First-principles data

Tc on Hf's site in monoclinic HfO2 (space group P21/c) (net spin 3 μB at charge 0 and 2 μB at charge -1) was studied in DD-r2SCAN (remark: such barriers missed their lab check, and real ones can be far lower), where its Marcus capture barrier (electron capture at charge 0) equals 0.46 eV. A C atom (in C4H10AlO; bonded to H, O and 2 C) of the adsorbed product of the step O-H* + AlMe2(OiPr) → O-AlMe(OiPr)* + CH4 on SiO₂(101) (α-cristobalite, single SiOH: 4.9 nm⁻²) (coverage 0.61 per nm²) was studied in PBEsol ΔSCF on r2SCAN+rVV10 geometries (remark: its lab check passed, but had no case like this; the product may have lower forms), where its core-level C 1s binding energy (from the vacuum level of the adsorbate-free surface, calibrated to one measured line) equals 291.74 eV. Within CCSD(T)//ωB97X-D3(BJ), dissociative ionization of gaseous GeH₂(C₂H₄) into GeH(C₂H₄) + H⁺ + 2 e⁻ by electron impact (remark: not checked against measurements) is found to have a thermochemical threshold energy at 0 K of 16.53 eV. An In atom (with a share of the trapped electrons; neighbours O at 2.17, 2.25, 2.26 and 2.33 Å; nearest metal In at 3.12 Å; 1.92 Å from the defect) at an O vacancy (charge 0; the missing O was bonded to 3 In; nearest metals In at 1.9 Å, In at 2.4 Å, In at 3.1 Å, In at 3.7 Å and In at 3.8 Å) in a-In₂O₃ was studied in LAK on r2SCAN geometries (remark: such values missed their lab check, which had only other elements; a learned potential made the glass; the structure isn't a minimum in HSE06; it may ionize in a larger cell; includes a lasting rearrangement of the glass), where its quadrupole coupling C_Q of ¹¹⁵In equals 170 MHz and its field-gradient asymmetry η equals 0.81. CH₃C(CH₂)C(CH₂)(CH₃)O* → CH₃C(CH₂)(O)C(CH₂)CH₂* + H* on Ru(101̄1) was studied in harmonic transition-state theory on r2SCAN+rVV10//rev-vdW-DF2 (remark: the same calculation in rev-vdW-DF2 missed its lab check on barriers), where its log10 of the forward rate constant in s⁻¹ (200 °C) equals 10.1, its log10 of the forward rate constant in s⁻¹ (300 °C) equals 10.6, its log10 of the forward rate constant in s⁻¹ (400 °C) equals 11.0 and its log10 of the backward rate constant in s⁻¹ (300 °C, per site at unit coverages) equals 4.5. MoO2Cl2 adsorbed on a full inhibitor layer of ethanol (bound by EtOH + OH* → C2H5O* + H2O; 3.4 per nm²), less one molecule per cell, on amorphous WO3 with 4.1 OH per nm² (a model of tungsten's native oxide) (1.46 nm² cell, gas at 10 Pa) was studied in transition-state theory on rev-vdW-DF2//r2SCAN+rVV10 (remark: not checked against measurements; one patch of a glass that a learned potential made; with estimated vibrations), where its log10 of the equilibrium fractional coverage by the intact molecule, ignoring reactions (400 °C) equals -9.8. The reaction Si-O + HF → Si-F + H-O of one molecule with one Si-O bond in carbon-doped oxide (SiCOH) with one CH3 for every three Si (amorphous Si₃₀C₁₀O₅₅H₃₀ model) (at one 1.61 Å bond picked as typical, with the attacked Si bonded to 4 O, and the leaving O to 2 Si at an angle of 132° to the bond) was studied in PBE0-D3(BJ) on r2SCAN+rVV10 geometries (remark: the glass is a bond-switching model), where its theoretical gap of the cell at Γ (before the molecule comes) equals 8.00 eV, its theoretical gap of the cell at Γ (with the molecule beside it, before it reacts) equals 8.04 eV and its theoretical gap of the cell at Γ (in the product) equals 7.99 eV. Within r2SCAN with semicore states, a Ga atom (bonded to 5 O at 1.87 to 1.97 Å) in amorphous In-Ga-Zn oxide (In:Ga:Zn = 3:1:2) (defect-free, quenched sample 6) (remark: such values missed their lab check; a learned potential made the glass) is found to have a quadrupole coupling C_Q of ⁷¹Ga of 5.3 MHz.